Simulation summary

r2SCAN+rVV10 predicts that Be2S5ScSm (#8) has a formation energy of -1.74 eV atom⁻¹.

AFQMC on cohesion (against r2SCAN) gives BN (P63/mmc) a ΔE_coh (AFQMC − DFT) of -0.09 eV atom⁻¹.

derived from AFQMC on cohesion (with the RPA's size correction) predicts that Al2AsBi (#122) has an electron correlation contribution to the cohesive energy of 1.64 eV atom⁻¹.

r2SCAN+U gives AsO4V (#14) a cell volume per atom of 12.4 A^3/atom.

r2SCAN+rVV10 gives Ag2O6SnTi (#3) a formation energy of -1.65 eV atom⁻¹.

r2SCAN+U+rVV10 predicts that B2CrF8 (#84) has a magnetization M of 0.00 μB per atom.

r2SCAN+rVV10, by a search for non-collinear orders predicts that BiFeO3 (bismuth ferrite) (#185) has a net magnetisation with non-collinear spins allowed of 0.00 μB per formula unit.

r²SCAN gives VCrGaN (Pmma) a modulus of rigidity (G) of 104 GPa and a Young's modulus (Y) of 254 GPa.

HSE06 predicts that Ba3Cl2Mo2O5 (#139) has a theoretical minimum direct band gap of 2.63 eV, a crystallographic density Dx of 5.87 g/cm3 and a ΔE vs. competing phases of 143 meV per atom.

r²SCAN predicts that GePt5 (#12) has a magnetization M of 0.00 μB per atom.

r²SCAN gives Fe2TiSi (Fm-3m) a modulus of rigidity (G) of 171.4 GPa and a Young's modulus (Y) of 419 GPa.

r2SCAN+rVV10 predicts that BiCo3 (#53) has a cell volume per atom of 17.1 A^3/atom.

r²SCAN gives B4Cd2Zr3 (#166) a magnetization M of 0.00 μB per atom.

r2SCAN+rVV10 gives AuRhGe2S6 (C2/c) a magnetization M of 0.00 μB per atom.

optB86b-vdW predicts that CuTe2Cl (Cmce) has a magnetization M of 0.00 μB per atom.

r2SCAN+U gives CuO4Ru (#65) a highest magnetic moment on any atom of 0.64 μ_B, a Js of 0.00 T and an E(lowest non-FM order) − E(FM) of -21.7 meV per magnetic atom.

r2SCAN+rVV10 predicts that In12P10S3 (#9) has a crystallographic density Dx of 4.58 g/cm3, a ΔE vs. competing phases of 18 meV per atom and an atomisation energy per atom of 3.48 eV atom⁻¹.

r2SCAN+rVV10 gives a (301)-oriented BiK3Te3 surface (#198) (remark: perhaps lowered by a distortion) a surface energy γ of 0.33 J m-2.

r²SCAN gives Ca3IrO5 (#12) a cell volume per atom of 14.2 A^3/atom.

HSE06 gives VO2 (vanadium dioxide) (#63) a HSE06 mean altermagnetic band splitting of 0.011 eV.

r2SCAN+U gives wurtzite CoO (P63mc) a magnetization M of 0.00 μB per atom.

r2SCAN+rVV10 predicts that FeGa2Te4 (#82) has a formation energy of -0.27 eV atom⁻¹.

r²SCAN predicts that CaCuP4O12 (C2/c) has a magnetization M of 0.00 μB per atom.

r2SCAN+U gives Fe7O8 (#2) a highest magnetic moment on any atom of 3.97 μ_B, a Js of 0.29 T and an E(lowest non-FM order) − E(FM) of -42 meV per magnetic atom.